First-principles data

single Mn adatom on Ru(0001), with a quarter layer of O in hcp hollows (2×2), not reacted with the substrate; GGA-PBEsol (remark: the same calculation in r2SCAN+rVV10 missed its lab check); binding energy against the free atom (positive if bound): 3.49 eV